{"formula": "Sr2RuGa", "sg": "R3m, No. 160", "xc": "r²SCAN", "D(E) averaged from about 0.2 eV below to about 0.2 eV above EF [states/eV per atom]": 0.777, "average Fermi velocity [10⁵ m/s]": 3.946}
{"formula": "Pt5Ga", "sg": "Cmmm, No. 65", "xc": "GAM", "D(E) averaged from about 0.2 eV below to about 0.2 eV above EF [states/eV per atom]": 0.974}
{"formula": "AuAg", "sg": "Pmmn", "xc": "r2SCAN+D3(BJ)", "D(E) averaged from about 0.2 eV below to about 0.2 eV above EF [states/eV per atom]": 0.307}
{"formula": "B4N2PAs", "sg": "R3m, No. 160", "case": "uniaxial strain ∥ [11-20]: +0.8%", "xc": "AM05", "D(E) averaged from about 0.2 eV below to about 0.2 eV above EF [states/eV per atom]": 0.026}
{"formula": "TiMoSSe3", "sg": "P3m1, No. 156", "case": "+0.8% (0001) biaxial strain", "xc": "r²SCAN", "D(E) averaged from about 0.2 eV below to about 0.2 eV above EF [states/eV per atom]": 0.326}
{"formula": "TiNbGa2", "sg": "P4/mmm, No. 123", "xc": "GGA-PBEsol", "D(E) averaged from about 0.2 eV below to about 0.2 eV above EF [states/eV per atom]": 0.504, "average Fermi velocity [10⁵ m/s]": 5.028, "arithmetic mean of the Voigt and Reuss shear moduli [GPa]": 61.38, "modulus of elasticity (Hill average) [GPa]": 161.7, "C11 [GPa]": 174.9, "C12 [GPa]": 137.8}
{"formula": "NbTi", "sg": "Cmmm, No. 65", "xc": "DFT-LDA", "D(E) averaged from about 0.2 eV below to about 0.2 eV above EF [states/eV per atom]": 1.616, "average Fermi velocity [10⁵ m/s]": 3.783}
{"formula": "CaVPt2Sn", "sg": "I-4m2", "xc": "HSE", "D(E) averaged from about 0.2 eV below to about 0.2 eV above EF [states/eV per atom]": 0.405}
{"formula": "CdCuOS", "sg": "P4/nmm", "case": "+1.5% biaxial strain in the (100) plane", "xc": "GGA-PBEsol", "D(E) averaged from about 0.2 eV below to about 0.2 eV above EF [states/eV per atom]": 0.307, "strain energy [meV/atom]": 2.413, "⟨σ∥⟩ (tension positive) [GPa]": 1.650}
{"formula": "Ru2AgCu3", "sg": "Amm2, No. 38", "case": "under an applied pressure of 6 GPa", "xc": "GGA-PBEsol", "D(E) averaged from about 0.2 eV below to about 0.2 eV above EF [states/eV per atom]": 1.173}
{"formula": "ZnGePAs", "sg": "R3m, No. 160", "xc": "HSE", "D(E) averaged from about 0.2 eV below to about 0.2 eV above EF [states/eV per atom]": 0.012}
{"formula": "Zr2RuSi2", "sg": "Immm, No. 71", "xc": "r2SCAN+rVV10", "D(E) averaged from about 0.2 eV below to about 0.2 eV above EF [states/eV per atom]": 0.514}
{"formula": "Cr3FeAl4", "sg": "P4/mmm, No. 123", "xc": "r²SCAN", "remark": "not the ground state", "D(E) averaged from about 0.2 eV below to about 0.2 eV above EF [states/eV per atom]": 0.438, "spin polarization around the Fermi energy [%]": -57.66, "arithmetic mean of the Voigt and Reuss shear moduli [GPa]": 73.15, "modulus of elasticity (Hill average) [GPa]": 184.6, "C11 [GPa]": 173.6, "C12 [GPa]": 123.4}
{"formula": "Nb2Co", "sg": "I4/mcm", "xc": "HSE12", "D(E) averaged from about 0.2 eV below to about 0.2 eV above EF [states/eV per atom]": 0.539}
{"formula": "Ba2ZnSi", "sg": "R3m", "xc": "HSE", "D(E) averaged from about 0.2 eV below to about 0.2 eV above EF [states/eV per atom]": 0.594, "average Fermi velocity [10⁵ m/s]": 2.829, "arithmetic mean of the Voigt and Reuss shear moduli [GPa]": 10.88, "modulus of elasticity (Hill average) [GPa]": 27.89, "C11 [GPa]": 63.14, "C12 [GPa]": 9.61}
{"formula": "Ta2Mn3Be", "sg": "R-3m, No. 166", "xc": "PBEsol+SOC", "D(E) averaged from about 0.2 eV below to about 0.2 eV above EF [states/eV per atom]": 1.179}
{"formula": "GeSi5C2", "sg": "Amm2", "case": "at 1.5 GPa", "xc": "TPSS", "D(E) averaged from about 0.2 eV below to about 0.2 eV above EF [states/eV per atom]": 0.128}
{"formula": "Pd2PtAg", "sg": "P4/mmm, No. 123", "xc": "r2SCAN+rVV10", "D(E) averaged from about 0.2 eV below to about 0.2 eV above EF [states/eV per atom]": 1.341, "average Fermi velocity [10⁵ m/s]": 2.681}
{"formula": "ordered Hf0.5Zr0.5Mn2", "sg": "F-43m, No. 216", "xc": "TM", "D(E) averaged from about 0.2 eV below to about 0.2 eV above EF [states/eV per atom]": 0.916, "spin polarization around the Fermi energy [%]": 40.59, "largest local spin magnetic moment μ_spin [μB]": 0.915}
{"formula": "SbGa2B2P5", "sg": "R3m, No. 160", "case": "under an applied pressure of 1.5 GPa", "xc": "GGA-PBEsol", "D(E) averaged from about 0.2 eV below to about 0.2 eV above EF [states/eV per atom]": 0.234}
{"formula": "La6Cu3Ni", "sg": "Amm2", "case": "+1% uniaxial strain along [010]", "xc": "HSE", "D(E) averaged from about 0.2 eV below to about 0.2 eV above EF [states/eV per atom]": 0.802, "strain energy [meV/atom]": 0.372, "uniaxial normal stress (compression negative) [GPa]": 0.487}
{"formula": "α-Ca", "case": "uniaxial strain ∥ [111]: +1.5%", "xc": "HSEsol", "D(E) averaged from about 0.2 eV below to about 0.2 eV above EF [states/eV per atom]": 0.961, "average Fermi velocity [10⁵ m/s]": 5.599}
{"formula": "HfNbN2", "sg": "Pmma, No. 51", "xc": "SCAN", "D(E) averaged from about 0.2 eV below to about 0.2 eV above EF [states/eV per atom]": 0.415}
{"formula": "MnPt2", "sg": "Immm, No. 71", "xc": "PBEsol+SOC", "remark": "not the ground state", "D(E) averaged from about 0.2 eV below to about 0.2 eV above EF [states/eV per atom]": 1.173, "largest local spin magnetic moment μ_spin [μB]": 3.482, "maximum absolute site-resolved orbital moment m_orb [μB]": 0.076}